| Formula | Symmetry | Case | Functional | Result |
|---|---|---|---|---|
| Ag$_2$POF$_5$ | Imm2, No. 44 | keeping the Ag$_2$AsOF$_5$ lattice | AM05 | mean electron effective mass 0.58 m_e |
| TiCo4Ge6 | I-42m | - | PET-OMat-S (machine-learned potential) | formation energy -0.24 eV/atom |
| CoNi$_2$Pd | P4/mmm, No. 123 | (001)-plane biaxial strain: +1% | DFT-PBEsol | net magnetic moment 0.83 μB/atom |
| Zr$_2$PbB | R$\bar{3}$m, No. 166 | - | DFT-PBEsol | volume 19.3 Å³/atom |